With HSE06, we obtain for a neutral Cr-on-Pd antisite (Cr_Pd) (site 2 of 5) in CrPd14Ga (P4/mmm) (32-site supercell) a DOS within ~0.4 eV of E_F of 0.585 states/eV per atom, a spin polarization near the Fermi level of 45.55 % and a largest atomic spin magnetic moment of 3.727 μ_B.
Calculations on CaNi2RuO6 (R3) with PBEsol (remark: doubtful) yield a DOS within ~0.4 eV of E_F of 0.585 states/eV per atom, a spin polarization near the Fermi level of 4.63 % and a largest atomic spin magnetic moment of 1.131 μ_B.
Calculations on Sr2Pd2Zn3 (C2/m) with vdW-DF2 yield a DOS within ~0.4 eV of E_F of 0.436 states/eV per atom.
Calculations on neutral N in an interstitial position (N_i) in Ta5V5Si6 (Amm2) (32-site supercell) with HISS yield a DOS within ~0.4 eV of E_F of 0.398 states/eV per atom.
With HISS, we obtain for Ba2RuZnN (P4/mmm) a DOS within ~0.4 eV of E_F of 0.471 states/eV per atom.
Calculations on a Co-on-Ni substitution (Co_Ni) in Zr2NiGe2 (C2/m) (1 out of 6) with HSE06 yield a DOS within ~0.4 eV of E_F of 0.336 states/eV per atom.
With r2SCAN, we obtain for neutral C in an interstitial position (C_i) in MnPd6Al (P4/mmm) (32-site supercell) a DOS within ~0.4 eV of E_F of 0.652 states/eV per atom, a spin polarization near the Fermi level of 0.71 %, a total magnetization of the cell of 17.41 μ_B and a largest atomic spin magnetic moment of 4.220 μ_B.
Calculations on a Ta-on-Nb substitution (Ta_Nb) in NbCo4Ni (F-43m) (1 out of 4) with r²SCAN+rVV10 yield a DOS within ~0.4 eV of E_F of 1.068 states/eV per atom, a spin polarization near the Fermi level of -59.21 %, a total magnetization of the cell of 24.68 μ_B and a largest atomic spin magnetic moment of 1.745 μ_B.
With HSE12s, we obtain for a neutral Bi-on-Pd antisite (Bi_Pd) in Pd6BiO8 (Fm-3m) (30-site supercell) a DOS within ~0.4 eV of E_F of 0.165 states/eV per atom.
Calculations on a neutral S-on-Pt antisite (S_Pt) in PtSbS (P213) (24-site supercell) with PBEsol yield a DOS within ~0.4 eV of E_F of 0.439 states/eV per atom.
With HSE06, we obtain for a C-on-B substitution (C_B) in Sc2TiRh5B2 (P4/mbm) (1 out of 8) a DOS within ~0.4 eV of E_F of 0.206 states/eV per atom.
With HSE06+D3(BJ), we obtain for a neutral Sn vacancy (V_Sn) (site 1 of 3) in TiSn3NbS10 (P3m1) (45-site supercell) (remark: doubtful: a missing or small moment may come from starting with too little spin, or none) a DOS within ~0.4 eV of E_F of 0.318 states/eV per atom.
With r²SCAN+SOC, we obtain for a neutral Rh vacancy (V_Rh) (13-fold site) in YSc2Rh3 (P4/mmm) (24-site supercell) a DOS within ~0.4 eV of E_F of 0.482 states/eV per atom.
With LDA, we obtain for a S-on-N substitution (S_N) in U2N2Te (I4/mmm) (1 out of 10) a DOS within ~0.4 eV of E_F of 1.873 states/eV per atom, a spin polarization near the Fermi level of 82.99 %, a total magnetization of the cell of 20.93 μ_B and a largest atomic spin magnetic moment of 1.535 μ_B.
With optPBE-vdW, we obtain for Sr4RuFe3O12 (P4/mmm) (remark: doubtful: the cells may be in different spin or electronic states, so their differences needn't come from the stated change) a DOS within ~0.4 eV of E_F of 0.478 states/eV per atom and a spin polarization near the Fermi level of 18.24 %.
Calculations on La2Au7Al3 (P2/m) with PBEsol yield a DOS within ~0.4 eV of E_F of 0.465 states/eV per atom.